Pt₅Cu in P4/mmm, tetragonal, with the lattice vectors of Au₅Cu; r2SCAN; mean distance to the closest neighbouring atom 2.803 angstrom; avg. NN distance at the Pt site (12 neighbors) 2.872 angstrom
HfRhAs in F-43m, cubic, with the lattice vectors of TiRhAs; LDA; theoretical lowest direct band-gap energy E_dir 1.293 eV
B₄AsBi₃ in I-42m, tetragonal; HSE06; enthalpy of formation 0.6 eV atom⁻¹
CsNaMg₂P₂ in P4mm, tetragonal; PBEsol; bulk elastic modulus 24 GPa
Mn₂As₂O₇ in C2/m, monoclinic; PET-OMat-S (machine-learned potential) (remark: not the ground state; without LO-TO splitting); highest-frequency Γ mode without LO–TO splitting 912 cm^-1
AlInNb₂O₈ in Cm, monoclinic; PBEsol; cell volume per atom 13 Å³/atom
W2MoSi6 in C222; r2SCAN; cell volume per atom 13 Å³/atom
Cu₂ZnSiS₂Se₂ in Fmm2, orthorhombic, at 2 GPa; SevenNet-l3i5 (machine-learned potential) (remark: without LO-TO splitting); highest-frequency Γ mode without LO–TO splitting 450 cm^-1
Sc₃Hf₂ZrP₆ in C2/m, monoclinic; r2SCAN; cell volume per atom 18 Å³/atom
BaAsO₃ in Fm-3m, cubic; vdW-DF2; theoretical lowest direct band-gap energy E_dir 0.964 eV
VRu₂Zn in Fm-3m, cubic, at 10 GPa; MS2; cell volume per atom 13 Å³/atom
B4PAsSb2 in Amm2, -1.5% biaxial strain in the (010) plane; B3LYP (remark: doubtful: the k-points may have missed a band edge, or a crossing of bands); theoretical band gap Eg 1.8 eV
ScZn₂SbS₆ in R3, rhombohedral; PBEsol; mh* (harmonic average over directions) 0.792 m_e; isotropic shear modulus μ (Hill approximation) 25.79 GPa; VRH-averaged elastic modulus E 70.10 GPa; elastic stiffness constant C11 123.5 GPa; elastic stiffness constant C12 70.92 GPa; elastic stiffness constant C13 59.92 GPa
In6PSb5 in C222, +4.5% shear strain between [100] and [010]; PBEsol (remark: without LO-TO splitting); highest-frequency Γ mode without LO–TO splitting 287 cm^-1
ordered Mg₀.₂₅Cd₀.₇₅Te in I-42m, tetragonal; OFR2; theoretical band gap Eg 1.4 eV
delta-Al3Ni2 in P-3m1; mBEEF; cell volume per atom 13 Å³/atom
ordered Sn₀.₅Ge₁.₅C in P3m1, trigonal, under biaxial strain of +0.8% in the (0001) plane; PET-OMAD-S (machine-learned potential) (remark: without LO-TO splitting); highest-frequency Γ mode without LO–TO splitting 650 cm^-1
V₄ZnAlN₂ in P-6m2, hexagonal; TM (remark: doubtful: the cell isn't fully relaxed); enthalpy of formation -0.8 eV atom⁻¹
In₂Te₅ in I4/m, tetragonal; PET-OMAD-S+D3(BJ) (machine-learned potential); enthalpy of formation -0.2 eV atom⁻¹ [experimental value: In2Te5 (phase not stated): formation enthalpy -175.3 kJ/mol (298.15 K)]
Au₂Ag₈InSn in Cm, monoclinic; r2SCAN; average DOS within approximately ±0.4 eV of the Fermi level 0.265 states/eV per atom; isotropic shear modulus μ (Hill approximation) 23.66 GPa; VRH-averaged elastic modulus E 65.66 GPa; maximum zone-centre phonon frequency ω_max of the modelled cell 169.0 cm^-1; excess enthalpy over a mechanical mixture of Amm2 AuAg₄Sn and Amm2 AuAg₄In 0.099 meV/atom; Hill-averaged Poisson ratio 0.388
TiCu₃ in Pmmn, orthorhombic, -1% axial strain in the [010] direction; OFR2; average DOS within approximately ±0.2 eV of the Fermi level 0.646 states/eV per atom
LaAuZn2Sn in I4mm; HSE06 (remark: doubtful: it includes the strain energy of another functional's geometry); enthalpy of formation -0.6 eV atom⁻¹
B2 RuGa in Pm-3m, cubic; r2SCAN; bulk elastic modulus 228 GPa
BaMgZn₂ in Amm2, orthorhombic; r2SCAN; length of lattice vector a 4.339 angstrom; unit-cell parameter b 4.073 angstrom; lattice parameter c 12.54 angstrom; crystallographic density Dx 4.381 g/cm^3; mean distance to the closest neighbouring atom 2.788 angstrom
RbLi2BiBr3Cl3 in P1, +0.5% biaxial strain in the (100) plane; HISS; theoretical lowest direct band-gap energy E_dir 4.863 eV
CrTe₂ in Cmcm, orthorhombic; rVV10; length of lattice vector a 3.715 angstrom; unit-cell parameter b 6.390 angstrom; lattice parameter c 13.22 angstrom; crystallographic density Dx 6.504 g/cm^3; mean distance to the closest neighbouring atom 2.710 angstrom
Cu₂HfSe₃ in C2/m, monoclinic; HISS+SOC; theoretical lowest direct band-gap energy E_dir 1.762 eV
In4Al2NSbAs4 in Pm, +0.5% uniaxial strain along [100]; LDA; cell volume per atom 24 Å³/atom
MgHfAu2 in Fm-3m; PBEsol; enthalpy of formation -0.6 eV atom⁻¹
Ba₂Cu₂CoO₂Se₂ in I4/mmm, tetragonal; LDA; average DOS within approximately ±0.2 eV of the Fermi level 0.602 states/eV per atom; spin polarization near the Fermi level -72.68 %; maximum spin magnetic moment on a single atom 1.919 μ_B
TiNbGaC in P-6m2; r2SCAN; enthalpy of formation -0.8 eV atom⁻¹
Cu₂InGaS₄ in I-4, tetragonal; r²SCAN0; theoretical lowest direct band-gap energy E_dir 4.111 eV